{"formula": "Au4InSi", "sg": "P-1", "case": "neutral Au vacancy (site 3 of 4), 36-atom cell", "xc": "r2SCAN", "electronic density of states near the Fermi level (within about 0.4 eV) [states/eV per atom]": 0.299}
{"formula": "Ag₂NiO₂Se₂Sr₂", "sg": "#139", "case": "neutral vacant Ag site, supercell size: 36 atoms", "xc": "PBEsol", "electronic density of states near the Fermi level (within about 0.4 eV) [states/eV per atom]": 0.674, "electron spin polarization in an energy window around E_F [%]": -26.85}
{"formula": "Co₂HfSi₂", "sg": "#139", "case": "Rh-for-Si substitution, sublattice concentration 1/10", "xc": "PBEsol", "electronic density of states near the Fermi level (within about 0.4 eV) [states/eV per atom]": 0.608}
{"formula": "MgIrGe", "sg": "P4/nmm", "case": "Mn substituting for Ir, 1 in 8", "xc": "HSE06", "electronic density of states near the Fermi level (within about 0.4 eV) [states/eV per atom]": 0.296, "electron spin polarization in an energy window around E_F [%]": 0.79, "total magnetic moment per cell [Bohr magnetons]": 3.378, "largest local spin magnetic moment μ_spin [Bohr magnetons]": 3.915}
{"formula": "Pt₃Te₈Ti", "sg": "#164", "case": "neutral Ti on the Pt site (site 1 of 2), supercell size: 36 atoms", "xc": "HISS", "electronic density of states near the Fermi level (within about 0.4 eV) [states/eV per atom]": 0.326}
{"formula": "CHfN₂Nb₂", "sg": "#107", "case": "P-for-C substitution, sublattice concentration 1/5", "xc": "HSE06", "electronic density of states near the Fermi level (within about 0.4 eV) [states/eV per atom]": 0.200}
{"formula": "Mg2YAg", "sg": "Cmcm", "case": "neutral Y-on-Mg antisite, 32-atom cell", "xc": "HSE06", "electronic density of states near the Fermi level (within about 0.4 eV) [states/eV per atom]": 0.545}
{"formula": "Ag₂La₄MgZn", "sg": "#12", "xc": "SG4", "electronic density of states near the Fermi level (within about 0.4 eV) [states/eV per atom]": 1.104}
{"formula": "Ca₂Ni₃P₄", "sg": "#115", "case": "neutral vacant P site (3-fold site), supercell size: 36 atoms", "xc": "r2SCAN", "electronic density of states near the Fermi level (within about 0.4 eV) [states/eV per atom]": 0.495}
{"formula": "Y4Au3Zn", "sg": "P4/mmm", "xc": "HSE06", "electronic density of states near the Fermi level (within about 0.4 eV) [states/eV per atom]": 0.471}
{"formula": "Fe₂Ni₂Pt", "sg": "#99", "xc": "TASK", "electronic density of states near the Fermi level (within about 0.4 eV) [states/eV per atom]": 0.769, "electron spin polarization in an energy window around E_F [%]": -59.35, "largest local spin magnetic moment μ_spin [Bohr magnetons]": 3.210}
{"formula": "Ru₅Si₃", "sg": "#55", "xc": "HSE06", "electronic density of states near the Fermi level (within about 0.4 eV) [states/eV per atom]": 0.426}
{"formula": "InLaMgSr", "sg": "#216", "case": "neutral Mg on the La site, supercell size: 32 atoms", "xc": "r2SCAN-L", "electronic density of states near the Fermi level (within about 0.4 eV) [states/eV per atom]": 0.667}
{"formula": "Sc3InS", "sg": "Pm-3m", "case": "neutral Sc vacancy, 40-atom cell", "xc": "PBEsol", "electronic density of states near the Fermi level (within about 0.4 eV) [states/eV per atom]": 0.577}
{"formula": "TaMoSi2C4", "sg": "P3m1", "case": "Sb substituting for Ta, 1 in 4", "xc": "PBEsol", "electronic density of states near the Fermi level (within about 0.4 eV) [states/eV per atom]": 0.344}
{"formula": "Sr2AuZn4Sn3", "sg": "P-4m2", "case": "neutral Sn vacancy (4-fold site), 30-atom cell", "xc": "OFR2", "electronic density of states near the Fermi level (within about 0.4 eV) [states/eV per atom]": 0.380}